Calculations on ordered In0.5Sc0.5N (P3m1, trigonal) (+1% (0001) biaxial strain) with PBE yield a me* of 0.20 m0.